According to DFT-HSE06, GaBAs2 (P3m1) has an average volume per atom of 18.0 Å³/atom.
At the DFT-r2SCAN level, monoclinic HgSnCaO$_2$Cl$_2$ (Cm) shows an average volume per atom of 20.4 Å³/atom.
At the SevenNet-l3i5+D3(BJ) (machine-learned potential) level, monoclinic ZrKSe$_2$F (P2$_1$/m) shows an average volume per atom of 24.8 Å³/atom.
According to DFT-PBEsol, orthorhombic PtLaSiGe (Amm2) has an average volume per atom of 19.9 Å³/atom.
At the DFT-r2SCAN level, monoclinic Ga$_5$In$_3$As$_7$Sb (Pm) shows an average volume per atom of 25.7 Å³/atom.
According to PET-OMat-S (machine-learned potential), cubic Ni$_2$MnO$_4$ (Fd$\bar{3}$m) has an average volume per atom of 10.6 Å³/atom.
According to DFT-PBEsol, trigonal VMnTlCl$_6$ (P312) has an average volume per atom of 26.6 Å³/atom.
At the DFT-PBEsol level, Sc5GeSe5 (C2/m) shows an average volume per atom of 21.2 Å³/atom.